Simulation summary

## [Ni(NH₃)₆]2+ cation in aqueous media, oct., spin mult. 3
ωB97M-V/SMD//B3LYP-D4 with no outer waters results
Wiberg bond order between nickel and the ammonia nitrogen: 0.19